DFT results

Formula  System  Method  Remark  Core-level O 1s binding energy (from the Fermi level, calibrated to one measured line) [eV]
bare C54-TiSi2(001)  O atom (bonded to C; O-C 1.14 Å) of intact adsorbed Mo(CO)6, coverage 0.64 per nm²  PBEsol ΔSCF on r2SCAN+rVV10 geometries  its lab check passed, but had no case like this; the thin slab distorts; the surface is metastable, as it has a lower form; at best metastable, as a reacted form is lower  532.90